DFT results

At the r2SCAN+rVV10 level, a 3-atom Al cluster on β-Si3N4(10-10) with 4.5 NH2 and 4.5 NH per nm² (lowest-energy geometry found, no chemical reaction with the support) (remark: this method missed its lab check; may include a change of the surface itself; an atom lies within the surface; the flat form isn't level) shows a dissociation energy for loss of one atom as an isolated adatom of 1.82 eV.